Calculated properties

transition-state theory with Eckart tunneling on PW6B95-D3(BJ)//ωB97X-D3(BJ) run on gas-phase oxidative addition Ru(cod)(CO)2 + NH3 → RuH(NH2)(cod)(CO)2, cod: 1,5-cyclooctadiene (remark: the same calculation in ωB97M-V missed its lab check on rates; may be far slower at low pressure) finished: base-10 logarithm of the limiting high-pressure rate constant k∞ in cm³ molecule⁻¹ s⁻¹ at 100 °C = -27.2, base-10 logarithm of the limiting high-pressure rate constant k∞ in cm³ molecule⁻¹ s⁻¹ at 200 °C = -24.5, base-10 logarithm of the limiting high-pressure rate constant k∞ in cm³ molecule⁻¹ s⁻¹ at 300 °C = -22.7, base-10 logarithm of the limiting high-pressure rate constant k∞ in cm³ molecule⁻¹ s⁻¹ at 400 °C = -21.3
rev-vdW-DF2 run on H/Ru(0001), H coverage 15.7 atoms/nm² (9 per cell), most weakly bound adatom at its most stable site, the rest staying adsorbed finished: maximal host-lattice displacement u_max produced jointly by all H atoms in the cell = 0.04 Å, host deformation energy E_def (per cell, all H atoms combined) = 0.12 eV
PBE0-D3(BJ)//ωB97X-D3(BJ) run on electron-attachment-induced fragmentation of vapor-phase ZnCl(NSi₂H₆) into Zn(NSi₂H₆)⁻ and neutral Cl (remark: not checked against measurements) finished: thermodynamic threshold energy at 0 K = 2.41 eV
r2SCAN ΔSCF on r2SCAN+rVV10 geometries run on bare α-Al2O3(0001), C atom (bonded to 3 H and C; one of 4 alike) of intact adsorbed SiH3(NiPr2), coverage 0.73 per nm² (remark: its lab check passed, but had no case like this; at best metastable, as a reacted form is lower) finished: carbon 1s ionisation energy referred to the adsorbate-free surface's vacuum level after calibration against a single measured line = 289.82 eV
r2SCAN-D4//ωB97X-D3(BJ) run on dissociative electron attachment to gas-phase TeO yielding O⁻ and Te (remark: not checked against measurements) finished: thermodynamic threshold energy at 0 K = 2.48 eV
ωB97M-V//ωB97X-D3(BJ) run on gas-phase dissociation InH3(OMe2)⁺ (rearranged) → InH2(OMe2) + H⁺ (remark: not checked against measurements; DFT may falsely share the charge between the ion's pieces) finished: energy of dissociation at 0 K = 8.04 eV
r²SCAN run on low-density a-InGaZnO₄ model with ρ = 4.75 g·cm⁻³, O atom (bonded to 3 Ga; 3.30 Å from the defect) at interstitial H (charge +1; as a hydroxyl; nearest metals Ga at 2.3 Å, Ga at 2.6 Å, In at 2.7 Å, Ga at 2.9 Å and Ga at 3.1 Å) (remark: not checked against measurements; a learned potential made the glass; includes a lasting rearrangement of the glass; without the cell's charged background, about 0.2 eV higher per unit of positive charge; with the core hole its sign may differ) finished: initial-state O 1s core-level binding energy shift relative to the O average in the defect-free film = 0.65 eV, defect-induced initial-state shift in the O 1s binding energy of the same atom = 0.17 eV
r²SCAN run on baddeleyite-type hafnium oxide, Ni substitutional on Hf (Ni_Hf), total magnetization (μB): 2 for q = -2, 1 for q = -3 (remark: such values missed their lab check) finished: relaxation energy in charge state -2, from the equilibrium geometry of charge state -3 = 1.62 eV
PBEsol + Boltzmann transport with a constant mean free path run on Pd₅ZnSe (P4/mmm), geometry optimized at the r²SCAN level (remark: the same calculation in r2SCAN missed its lab check) finished: nH(295 K) from the magnitude of the mean Hall coefficient = 1.71 ×10²² cm⁻³, Hall-effect mobility at 295 K per nm of carrier mean free path = 1.16 cm²/(V s)
r2SCAN on r2SCAN+rVV10 geometries run on distorted form of the adsorbate-free c-TaN(100) surface, N atom (bonded to 2 Ta of the surface) of reacted NF3 (split into N (on Ta) and 3 × F (on Ta)), adsorbed at an areal density of 0.65/nm² (remark: the thin slab distorts; the surface is metastable, as it has a lower form; other products may be lower) finished: atoms-in-molecules (AIM) charge on N in the ground state = -1.28 e, Bader charge on N in the core-hole state, including the charge of the hole = -1.13 e, number of electrons gained by the adsorbate on core-hole formation from Bader analysis, which overestimates the charge transfer = 0.86
CCSD(T)//ωB97X-D3(BJ) run on electron-attachment-induced fragmentation of vapor-phase C₂HF₃ into C₂F₃⁻ and neutral H, parent molecule: trifluoroethylene (remark: not checked against measurements) finished: thermodynamic threshold energy at 0 K = 2.64 eV
rev-vdW-DF2 run on a bilayer of H-MoSTe (S-Mo-Te from the bottom) on WSe2 sliding from AbA BaB to AbA CbC stacking, sites lettered from the bottom, anions in capitals, strained to a common lattice (remark: not checked against measurements) finished: lattice parameter a = 3.319 Å, change in the electrostatic potential offset (upper vacuum plateau minus lower) = -51.9 mV, switchable P_2D (half the absolute change in vertical dipole per area) = 0.230 pC/m
transition-state theory on CCSD(T)//PBE0-D3(BJ) run on the gas-phase reaction GeH3(tBu) → GeH2 + isobutane (remark: not checked against measurements) finished: log10 k∞ (s⁻¹) at 200 °C = -12.2, log10 k∞ (s⁻¹) at 300 °C = -7.6, log10 k∞ (s⁻¹) at 400 °C = -4.4
r2SCAN + T-matrix and Boltzmann transport run on 3C-silicon carbide, Li interstitial (Liᵢ), charge state +1, free-carrier scattering neglected (remark: this method missed its lab check on dopants that give free carriers; the defect's scattering is probably a little low; may not be converged in the phonon mesh) finished: defect concentration giving ΔκL/κL,0 = −10% at 300 K = 3.2e+19 cm^-3, defect concentration giving ΔκL/κL,0 = −50% at 300 K = 7.3e+20 cm^-3
RPBE on rescaled r2SCAN geometries run on molybdenum (Im3̄m), free-standing 0.63 nm thick (100) film, slab of 4 atomic layers, ordered Cl adlayer (10.1 atoms/nm²) on the top surface, 300 K, transport along [011] (remark: not checked against measurements; the adsorbed atoms are so close that they probably repel and overlap) finished: width-normalized ballistic conductance = 5.39 G₀/nm, ballistic electrical conductance divided by cross-section area = 0.658 ×10¹⁵ S/m², ratio of ballistic conductance per cross-sectional area to that of the bulk = 0.563, bulk-normalized conductivity (CRTA, same τ as bulk) = 0.337
DD-RSH-CAM run on cubic Y2O3 (Ia-3), Cu on Y's site, on the 8a site with 6 O neighbours at a mean 2.28 Å (remark: a further charge may be stable; this method missed its lab check) finished: max. stable charge state q = 2 e, lowest thermodynamically stable charge state = -2 e
r2SCAN-D4//PBE0-D3(BJ) run on gas-phase reaction Ru(thd)2(CO)2 → Ru(thd)(CO)2 + thd, thd: 2,2,6,6-tetramethyl-3,5-heptanedionato (remark: not checked against measurements) finished: BDE at 298 K = 334.5 kJ mol⁻¹
PBE0-D3(BJ) run on gas-phase reaction GeCl3(OEt) → GeCl3 + OEt (remark: not checked against measurements) finished: BDE at 298 K = 333.0 kJ mol⁻¹, ΔS(298 K, 1 bar) for the reaction = 191 J/(mol K)
r2SCAN+rVV10//rev-vdW-DF2 run on the reaction CCC* → C2* + C* on Si-terminated tetragonal WSi2(112) (remark: the same calculation in rev-vdW-DF2 missed its lab check; the surface itself rearranges) finished: activation energy from the adsorbed reactant = 2.10 eV
r²SCAN run on gallium phosphide (F4̄3m), cleavage on the (110) plane, both surfaces Ga–P terminated, initial interplanar distance 1.93 Å at the cleavage plane finished: cohesive stress at a rigid separation of 1.4 Å = 11.3 GPa, cohesive stress at a rigid separation of 1.9 Å = 5.66 GPa, cohesive stress at a rigid separation of 2.6 Å = 1.69 GPa, cohesive stress at a rigid separation of 3.6 Å = 0.40 GPa
r²SCAN run on indium zinc oxide (amorphous, 1 In per 1 Zn), O atom (neighbours Zn at 2.10 Å (which has 4 O), In at 2.11 Å (5 O), In at 2.16 Å (6 O), In at 2.25 Å (5 O); 2.43 Å from the defect) at interstitial H (charge 0; as H on metal; nearest metals Zn at 1.8 Å, Zn at 1.8 Å, In at 2.9 Å, In at 3.0 Å and Zn at 3.2 Å) (remark: a learned potential made the glass; the structure isn't a minimum in HSE06; this form is never the stable one in HSE06) finished: s-projected atomic spin population (PAW sphere) = 0.003 electrons, p component of the local spin magnetization in the PAW sphere = 0.076 electrons
RPBE run on Si dangling bond (two Si and one O back bonds) near the interface of HfO₂ on Si(001) with a SiO₂ interlayer, 0.5 Å into the Si from interface 4, the lower (001) face of Si against SiO2, total charge 0, reaction: Si-H → bare Si + H on a nearby anion (remark: one path at one site in one model; the end is hardly a minimum; the products have a lower arrangement; the same calculation in HSE06 missed its lab check) finished: ΔE = E_final − E_initial = 2.34 eV
r²SCAN run on CuAl (C2/m), Ru substitutional on Al (Ru_Al), Al sublattice 4i, first neighbor Cu, first-neighbor distance 2.50 Å, cell choice β = 125° finished: relaxation volume V_rel calculated with a supercell of 240 lattice sites = -0.1 Å^3, shortest defect–Al distance = 2.56 Å, Δr(Ru), displacement of the defect atom from the site centre = 0.09 Å, Q_Bader(Ru), defect atom = -0.92 e
r2SCAN with semicore states run on amorphous indium gallium zinc oxide with an atomic ratio of In:Ga:Zn = 2:2:1, Ga atom (bonded to 4 O at 1.83 to 1.87 Å), sample 6, generated by quenching, no defect introduced (remark: such values missed their lab check; a learned potential made the glass) finished: gallium-71 quadrupolar coupling C_Q = 16.1 MHz
ωB97X-D3(BJ) run on gaseous SiCl2(PH3)⁺, doublet, cation of: dichloro(phosphine)silicon finished: energy of zero-point vibrations = 0.870 eV, smallest harmonic wavenumber = 100 cm⁻¹, highest harmonic vibrational frequency = 2571 cm⁻¹
r2SCAN + Landauer transport run on Σ21 (541)[-111] symmetric tilt grain boundary in fcc Au (remark: this method missed its lab check; may depend on the cell's size) finished: resistance-area product = 0.123 fΩ m², electron reflection coefficient R (mean) = 9.94 %, Landauer G/A = 0.8059 ×10¹⁵ S/m²
scalar-relativistic MP2 run on pair of neutral Li and In atoms in vacuum, pair energy minus the sum of the isolated-atom energies, lowest state found (remark: not checked against measurements) finished: E_int at R = 1.4 Å = 7.432 eV, E_int at R = 1.5 Å = 5.239 eV, E_int at R = 1.6 Å = 3.666 eV, E_int at R = 1.8 Å = 1.711 eV, E_int at R = 2 Å = 0.617 eV, E_int at R = 2.2 Å = -0.107 eV
r2SCAN-D4//ωB97X-D3(BJ) run on entrance-channel complex of the gas-phase TaCl₅ + AlH(CH₃)₂ → TaHCl₄ + Al(CH₃)₂Cl exchange reaction, singlet state (remark: not checked against measurements) finished: enthalpy at 298 K with respect to the infinitely separated reactants = -73.3 kJ mol⁻¹
PBEsol run on β-silicon nitride, Sb substitutional on Si (Sb_Si), net charge -1, off-centre Sb in the optimised geometry, akin to an interstitial with an adjacent vacancy (remark: its small supercell probably lowers the symmetry) finished: shortest Sb–N distance among the neighbors of Sb and of its initial site = 2.06 Å, k_stretch(Sb–N) for the N closest to Sb among those adjacent to it or to its initial site = 11.4 eV/Å², d(Sb–N) for the 2nd–3rd closest N neighboring Sb or its starting site = 2.08 Å, Sb–N stretching force constant for the 2nd to 3rd nearest N atoms among the neighbors of Sb and of its initial site = 10.5 eV/Å², Sb–N distance (4th nearest N among the neighbors of Sb and of its original site) = 3.51 Å, Sb–N stretching force constant for the 4th nearest N among the neighbors of Sb and of its initial site = -0.8 eV/Å²
r2SCAN+rVV10 run on amorphous SiO2 with 4.1 OH per nm², band of the Si-O stretch of OH bonded to Si (mixed with the motion of the slab's own bonds; 4 modes per cell) at the reacting site before the step O-H* + SiMe3(NMe2) → O-SiMe2(NMe2)* + CH4, 1.5 nm² cell (remark: such values missed their lab check in r2SCAN+rVV10; one small patch, and a learned potential made the glass) finished: ν̃_harm of the band's lowest-wavenumber component = 917 cm⁻¹, maximum harmonic wavenumber among the band's modes = 998 cm⁻¹, harmonic vibrational frequency for an electric field normal to the surface = 992 cm⁻¹, harmonic IR band position for light polarized parallel to the surface = 952 cm⁻¹
r²SCAN run on amorphous In-Ga-Zn oxide (In:Ga:Zn = 10:1:1), In atom (bonded to 5 O; 3.20 Å from the defect) at an O vacancy holding one H (charge +1; as H on metal; the missing O was bonded to 2 In and 1 Ga; nearest metals Ga at 2.0 Å, In at 2.4 Å, In at 2.7 Å, In at 3.1 Å and In at 3.3 Å) (remark: not checked against measurements; a learned potential made the glass; without the cell's charged background, about 0.2 eV higher per unit of positive charge; with the core hole its sign may differ) finished: initial-state In 1s core-level binding energy shift relative to the In average in the defect-free film = 0.21 eV, defect-induced initial-state shift in the In 1s binding energy of the same atom = 0.12 eV
ωB97M(2) with measured sublimation enthalpies and rev-vdW-DF2's formation energy of the solid run on reaction Ir(CH2CHCH2)3(g) + AlH3(N(CH3)3)(g) → IrAl(s) + 11/2 C2H4(g) + HCN(g) + 2 H2(g) (remark: the same calculation in ωB97M-V missed its lab check) finished: ΔH_rxn(298 K) = 1.35 eV